Task: estimate the r²SCAN+rVV10 result for anatase TiO2 ((101) film at +0.5% biaxial strain, space group C2/m) (remark: not checked against measurements).
Answer: strain energy with respect to the stress-free structure 1.6 meV per formula unit and average biaxial stress (+ tensile, − compressive) 1.5 GPa

Task: estimate the LDA result for wurtzite Al0.67Sc0.33N with Gd on 2.08% of the cation sites (stress-free, one quasi-random Al31Sc16GdN48 cell, single domain) (remark: not checked against measurements).
Answer: elastic stiffness constant C11 302 GPa, elastic stiffness constant C12 157 GPa, elastic stiffness constant C13 141 GPa, elastic stiffness constant C33 185 GPa and elastic stiffness constant C44 100 GPa

Task: estimate the PBE0-D3(BJ)//ωB97X-D3(BJ) result for the gas-phase dissociative ionization e⁻ + Si(NMe2)(OMe)2 → Si(OMe)2 + NMe2⁺ + 2 e⁻ (remark: not checked against measurements; a ground state's spin is unsure; the ion is taken intact, though it has a lower isomer).
Answer: thermochemical onset at 0 K 10.66 eV

Q: What does HSE give for a N substitutional on O in HfZrO4 in Pc (polar orthorhombic phase, Hf and Zr in alternate (001) planes, charge 0, spin 1/2, on the O site with 2 Hf and 1 Zr at a mean 2.11 Å, about C1 symmetry, nucleus: O with 2 Zr at 2.13 to 2.26 Å and 2 Hf at 2.14 to 2.24 Å, 2.78 Å from the atom with the most spin) (remark: this charge is never the stable one)?
A: The net p-electron spin within the atom's projector augmented-wave sphere is 0.020 electrons.

Task: estimate the r²SCAN result for the complex formed by a S substitutional on O and an interstitial H atom in wurtzite ZnO in P63mc (charge +1, Cs symmetry, local vibrational mode: the highest of 4 found about its light atoms, mainly a stretch of O-H) (remark: further local modes may be missing).
Answer: H→D isotope shift of the defect's harmonic vibrational frequency -946.7 cm⁻¹, harmonic isotopic frequency ratio ω_H/ω_D (D substituted for the H atom of the defect) 1.374 and harmonic isotopic shift on replacing ¹⁶O with ¹⁸O at a site 0.98 Å from the defect's H -11.2 cm⁻¹

Task: estimate the HSE06 on r²SCAN geometries result for an O atom (bonded to 4 In; 3.31 Å from the defect) at an O vacancy holding one H (charge +1; as H on metal; the missing O was bonded to 4 In; nearest metals In at 2.0 Å, In at 2.5 Å, In at 2.6 Å, In at 3.0 Å and In at 3.7 Å) in a-In2O3 (remark: such values missed their lab check; a learned potential made the glass).
Answer: ¹⁷O quadrupole coupling constant (C_Q) -3.13 MHz

Q: What does r²SCAN+rVV10 give for a surface W atom (bonded to H and 10 W, and to Si of the adsorbate; 0.1 Å above the adsorbate-free surface's top heavy atom; one of 6 alike) beside reacted trisilylamine (split into H8NSi3 (on W) and H (on W)) on bare W(110) surface (adsorbed at a surface density of 0.88 × 10¹⁴ per cm²) (remark: other products may be lower)?
A: The d_W-H is 1.82 angstrom, the shortest W–W bond length is 2.71 angstrom, the W-W bond length (max) is 3.18 angstrom and the interatomic distance of the W-Si bond (substrate to adsorbate) is 2.57 angstrom.

Q: What does B2GP-PLYP-D3(BJ)//ωB97X-D3(BJ) give for the gas-phase ion-pair formation e⁻ + AlPhCl2 → AlPhCl⁺ + Cl⁻ + e⁻ (remark: not checked against measurements)?
A: The thermochemical onset at 0 K is 8.32 eV.